DFT results

Calculations on a surface Mo atom (bonded to O and 10 Mo, and to F of the adsorbate; 1.2 Å below the adsorbate-free surface's top heavy atom; one of 3 alike) beside reacted ClF3 (split into Cl (on Mo) and 3 × F (on Mo)) on (110) surface of molybdenum with a 2×1 superstructure of oxygen in threefold hollows at half-monolayer coverage (θ = 0.89 nm⁻²) with PBEsol ΔSCF on r²SCAN+rVV10 geometries (remark: its lab check passed, but had no case like this; other products may be lower) yield a core-level Mo 3d5/2 binding energy (from the Fermi level, calibrated to one measured line) of 228.15 eV and a core-level Mo 3d5/2 binding-energy shift (relative to the substrate's own line) of 0.26 eV.